First-principles data

At the r2SCAN level, a rhombohedral AgNbN2(01-12) slab (space group R-3m, #166) shows an IP of 5.28 eV.
According to r2SCAN, the (130) facet of orthorhombic CaSc2O4 (calcium scandium oxide) (space group Cmcm, #63) has an IP of 4.88 eV.
At the r2SCAN level, a post-aragonite calcium carbonate(111) slab (space group Pmmn, #59) shows an IP of 6.75 eV.
At the r2SCAN+rVV10 level, the (01-12) surface of Hg3P2I2 (space group R-3m) shows an IP of 5.86 eV.
According to r2SCAN+rVV10, an orthorhombic Cu3PSe2S2(110) slab (space group Pmn2_1, #31) has an IP of 4.97 eV.
At the r2SCAN level, the (111) facet of orthorhombic Zn2SiO4 (zinc orthosilicate) (space group Fddd, #70) shows an IP of 6.09 eV.
At the r2SCAN level, an orthorhombic TaNb2N5(110) slab (space group Cmc2_1, #36) shows an IP of 5.75 eV.
At the r2SCAN level, a cubic Zn2Co3IrS8(100) slab (space group P4_332, #212) (no spin) shows an IP of 5.23 eV.
According to r2SCAN, an orthorhombic BiNbReO6(110) slab (space group Pna2_1, #33) has an IP of 4.38 eV.
At the r2SCAN level, the (201) surface of GeO2 (space group P21/c) shows an IP of 8.53 eV.
According to r2SCAN, a tetragonal Cs5AuSn4(100) slab (space group I-4, #82) has an IP of 2.19 eV.
According to r2SCAN, a rhombohedral CsRb2Ag3Bi2(0001) slab (space group R-3m, #166) has an IP of 2.80 eV.
According to r2SCAN, a tetragonal LiYO2(001) slab (space group I4_1/amd, #141) has an IP of 4.01 eV.
According to r2SCAN, the (101) facet of triclinic K4PbO3(O2) (space group P-1, #2) has an IP of 3.17 eV.
At the r2SCAN+rVV10 level, a monoclinic As2TeSeS(010) slab (space group P2_1/c, #14) shows an IP of 5.24 eV.
According to r2SCAN, the (001) surface of BeCN2 (space group P21/c) has an IP of 5.91 eV.
According to r2SCAN+U, the (01-12) surface of Ba6Ni3Sc2IrO18 (space group R-3m) has an IP of 4.06 eV.
According to r2SCAN, the (110) facet of tetragonal LiBH4 (lithium tetrahydroborate) (space group P4_2/n, #86) has an IP of 7.94 eV.
According to PBEsol, the (010) surface of CdPo (space group Pnnm) has an IP of 5.03 eV.
At the r2SCAN level, an orthorhombic Sr2FeTi2N5(105) slab (space group Immm, #71) shows an IP of 3.78 eV.
At the r2SCAN+rVV10 level, a tetragonal SrAgCuSiSe4(100) slab (space group I-4, #82) shows an IP of 4.93 eV.
At the r2SCAN level, a monoclinic MgB8H6(001) slab (space group C2/m, #12) shows an IP of 4.11 eV.
According to r2SCAN, the (100) facet of cubic SmN (samarium mononitride) (space group Fm-3m, #225) (remark: 4f levels left out) has an IP of 3.18 eV.
According to r2SCAN, a rhombohedral Ba4HfIr2O12(0001) slab (space group R-3m, #166) has an IP of 4.21 eV.
According to r2SCAN, the (110) surface of CaCl2 (space group Pbcn) has an IP of 7.73 eV.
According to r2SCAN+rVV10, the (110) facet of orthorhombic BaTaO2N (BTON) (space group Pmc2_1, #26) has an IP of 5.17 eV.
At the r2SCAN level, a tetragonal Na7VO6(113) slab (space group P4_2/nnm, #134) shows an IP of 3.07 eV.
According to r2SCAN, an orthorhombic BaSb2Te4(100) slab (space group Pnma, #62) has an IP of 4.40 eV.
At the r2SCAN level, a hexagonal ZnWN2(0001) slab (space group P6_3/mmc, #194) shows an IP of 4.38 eV.
According to r2SCAN, the (110) facet of orthorhombic SrCO3 (strontium carbonate) (space group Cmcm, #63) has an IP of 5.55 eV.
At the r2SCAN level, an orthorhombic Li4HfF8(111) slab (space group Pnma, #62) shows an IP of 8.48 eV.
According to r2SCAN, an orthorhombic Ba4Mn3O10(010) slab (space group Cmce, #64) has an IP of 3.52 eV.